Simulation summary

Calculations on F* + H₂* → H* + HF* on Mo(110) with harmonic transition-state theory on RPBE//rev-vdW-DF2 (remark: probably too high; only an estimate, as no saddle converged) yield a log10 of the forward rate constant in s⁻¹ (200 °C, per site at unit coverages) of 7.7, a log10 of the forward rate constant in s⁻¹ (300 °C, per site at unit coverages) of 8.8, a log10 of the forward rate constant in s⁻¹ (400 °C, per site at unit coverages) of 9.6 and a log10 of the backward rate constant in s⁻¹ (300 °C, per site at unit coverages) of 12.9.
Calculations on the reaction Ru(C2H5)Cp(CO)2* → Ru(C2H4)Cp(CO)2* + H* on Ru(0001) precovered with 5.0 C2H5 per nm² (1.59 nm² cell) with harmonic transition-state theory on RPBE//rev-vdW-DF2 (remark: the layer rearranges into a higher form than its reference, and a lower one may exist; the search may have missed a lower arrangement of the layer; may be too fast, as any rise to the separated fragments isn't counted; the reactant is unbound in this method, so this means little) yield a log10 of the forward rate constant in s⁻¹ (200 °C) of 0.4, a log10 of the forward rate constant in s⁻¹ (300 °C) of 2.7 and a log10 of the forward rate constant in s⁻¹ (400 °C) of 4.3.